First-principles data

compound	case	method	remark	result
gas-phase ligand exchange TiCpCl3 + Al(CH3)3 → Ti(CH3)CpCl2 + Al(CH3)2Cl	-	PW6B95-D3(BJ)//ωB97X-D3(BJ)	not checked against measurements	transition-state enthalpy at 298 K (relative to the separated reactants, singlet path, step 2 of 2) -7.2 kJ/mol
Rh3In2S2 shandite	at the r2SCAN equilibrium geometry	r²SCAN+SOC	-	product ρλ of resistivity and mean free path (constant mean free path, along a) 20.6 ×10⁻¹⁶ Ω m²; product ρλ of resistivity and mean free path (constant mean free path, along c) 20.1 ×10⁻¹⁶ Ω m²; product ρλ of resistivity and mean free path (constant mean free path, from the conductivity's mean over directions) 20.4 ×10⁻¹⁶ Ω m²